formula  symmetry  system  method  E_CBM − E_SS (lowest unoccupied surface state) [eV]  half the trace of the surface stress tensor (tensile positive) [N/m]
Ag3TaTe4  P-43m  (110) surface, outermost layer half a plane of Ag2Te2, subsurface AgTaTe2  r2SCAN+rVV10  0.10  0.2
MnFeO(BO3)  Pnma  (010) surface, outermost layer half a plane of MnFeO(BO3), subsurface MnFeO(BO3)  r2SCAN+U  0.47  1.9
Li2FeBr4  Cmmm  (110) surface, outermost layer half a plane of Li, subsurface 2 Br  r2SCAN+U  0.26  -0.1
CuAlS2 (copper aluminum disulfide)  P-4m2  (001) surface, outermost layer half a plane of Cu, subsurface S  r2SCAN meta-GGA  0.29  -0.2
SrIrTeO6  P312  (0001) surface, outermost layer half a plane of IrTe, subsurface 3 O  r2SCAN meta-GGA  0.30  0.4
LaB2O4Cl  P-1  (010) surface, outermost layer Cl, subsurface La, O and O  r2SCAN meta-GGA  0.15  -0.5
Li4Ca2MgSi2N6  C2/m  (001) surface, outermost layer Li2Si, subsurface N  r2SCAN meta-GGA  1.36  1.2
Sr2Pt3O8  R-3m  (20-25) surface, outermost layer Sr, subsurface 4 O  r2SCAN meta-GGA  1.01  0.7
double perovskite barium magnesium tungstate  -  (111) surface, outermost layer half a plane of Mg, subsurface BaO3  r2SCAN meta-GGA  0.16  -0.9
BaTe2 (barium ditelluride)  I4/mcm  (110) surface, outermost layer half a plane of Te, subsurface Te  r2SCAN+rVV10  0.27  0.5
Pb3P2S8  P2_13  (110) surface, outermost layer half a plane of Pb2S4, subsurface S  r2SCAN+rVV10  0.65  0.1
Cu2MgO3  Pmmn  (001) surface, outermost layer Mg, subsurface O and 2 Cu  r2SCAN meta-GGA  0.42  0.9
ZnBeTe2  I-42d  (110) surface, outermost layer Te, subsurface ZnBe  r2SCAN+rVV10  0.15  0.4
LiTiO(PO4) (lithium titanyl phosphate)  Pnma  (010) surface, outermost layer half a plane of Li, subsurface O  r2SCAN meta-GGA  0.37  0.3
NH4NaMnP2O7·3H2O  Cc  (010) surface, outermost layer H, subsurface 2 H  r2SCAN+U  0.18  0.7
Th3N4 (thorium(IV) nitride)  R-3m  (01-15) surface, outermost layer N, subsurface ThN  r2SCAN meta-GGA  0.15  1.6